Computed values

When YPd4Al3 [#166] is calculated with HSE06, the DOS within ~0.4 eV of EF is 0.334 states/eV per atom. When MoCo5Pt6 [#71] is calculated with PBEsol, the a-axis length is 3.765 Å, the lattice parameter b is 7.449 Å, the lattice constant c is 11.32 Å, the density ρ is 16.32 g/cm3, the average nearest-neighbor distance is 2.630 Å and the closest atom–atom distance is 2.625 Å. We ran OFR2 on a neutral Zr vacancy (site 3 of 3) in HfZr3P4 [#156] (32-atom supercell, referenced to the pure elements) (remark: doubtful: it includes the strain energy of another functional's geometry) and found that its energy of formation is 3.97 eV. When N substituting for C in Si3C [P-6m2] (1 in 8) is calculated with r2SCAN (remark: doubtful), the DOS within ~0.4 eV of EF is 0.154 states/eV per atom. When the (100) surface of Ga3AlBAs5 [#44] (5.8-Å-thick slab) is calculated with HSE06 (remark: doubtful: it includes the strain energy of another functional's geometry), the γ_surf is 0.76 J m-2. We ran TASK on HfNb2MoB4 [C2/m] and found that its DOS within ~0.4 eV of EF is 0.229 states/eV per atom. We ran r2SCAN on S substituting for Se in NiSeO4 [Cmcm] (1 in 6) and found that its substitutional energy is -3.18 eV. When Bi replacing Si in Hg4SiSe6 [#9] (site fraction 1/4) is calculated with HSE06 (remark: doubtful: a missing or small moment may come from starting with too little spin, or none), the calculated HOMO-LUMO gap is 0.000 eV. When Y replacing Ti in ramsdellite TiO2 (site fraction 1/8) is calculated with r2SCAN+D3(BJ), the net spin magnetic moment per cell is 1 Bohr magnetons and the maximum atom-resolved spin moment is 0.747 Bohr magnetons. When the (010) surface of MgCdZnSe3 [#44] (6.2-Å-thick slab) is calculated with SCAN+rVV10, the EA is 3.72 eV. When Se replacing Zn (site 2 of 5) in ZnS [#8] (site fraction 1/15) is calculated with SevenNet-0 (machine-learned potential), the substitutional energy is 3.02 eV. We ran r2SCAN on AgSnInSe3 [Cmcm] and found that its formation energy per atom is -0.45 eV per atom. When Cs2ZnSnTe2Se2 [C2] is calculated with PBEsol, the harmonic mean of the directional hole effective masses is 0.538 m_e, the shear modulus (VRH average) is 9.43 GPa, the VRH Young's modulus is 24.23 GPa, the highest Γ-point phonon frequency of the simulation cell is 225.3 cm-1, the ΔE_mix vs. I-42m Cs2ZnSnTe4 and I-42m Cs2ZnSnSe4 is 13.71 meV per atom and the Poisson's ratio (Voigt–Reuss–Hill average) is 0.285. We ran HSE12s+SOC on the (101) surface of La2SbO2 [#139] (11.5-Å-thick slab) and found that its DOS within ~0.2 eV of EF is 0.085 states/eV per atom. We ran HSE06 on a neutral Ti vacancy (site 7 of 9) in Ti13Si3 [#25] (32-atom simulation cell) and found that its DOS within ~0.4 eV of EF is 0.656 states/eV per atom. When Pt13Ag3 [#187] is calculated with PBEsol, the DOS within ~0.4 eV of EF is 1.091 states/eV per atom. We ran r2SCAN on La6SbBi2As3 [#5] (remark: doubtful: it includes the strain energy of another functional's geometry) and found that its ΔE_mix vs. C2/m La6SbBi5 and C2/m La6SbAs5 is 25.88 meV per atom. We ran rVV10 on B replacing C (site 1 of 2) in RuC4O4 [#72] (site fraction 1/16) and found that its calculated largest spacing between adjacent energy levels near the Fermi level is 2.007 eV and its calculated HOMO-LUMO gap is 0.000 eV. We ran DD-r2SCANH on Er replacing Y in YRhH6 [#166] (site fraction 1/4) and found that its calculated HOMO-LUMO gap is 1.970 eV, its net spin magnetic moment per cell is 3 Bohr magnetons and its maximum atom-resolved spin moment is 2.995 Bohr magnetons. We ran PBEsol on HfNbCN [P3m1] (remark: without LO-TO splitting) and found that its maximum zone-center phonon frequency (no LO-TO splitting) is 720 cm-1. We ran PBEsol on HfLi4Hg [C2/m] and found that its density ρ is 6.212 g/cm3, its average nearest-neighbor distance is 2.808 Å, its a-axis length is 12.64 Å, its lattice parameter b is 2.947 Å, its lattice constant c is 6.033 Å and its lattice angle β of the conventional cell is 104.6 degrees. We ran r2SCAN on the (110) surface of Fe4GaAl5 [P4/mmm] (8.2 Å film) and found that its DOS within ~0.2 eV of EF is 0.506 states/eV per atom, its spin polarisation of the electronic states near the Fermi level is -21.96 % and its maximum atom-resolved spin moment is 2.490 Bohr magnetons. We ran r2SCAN on the (10-11) surface of hexagonal Gd2O2S [P-3m1] (8.9 Å film) and found that its γ_surf is 1.71 J m-2. We ran HSE06 on the (11-20) surface of V4InC2As [#187] (6.0-Å-thick slab) and found that its DOS within ~0.2 eV of EF is 0.556 states/eV per atom.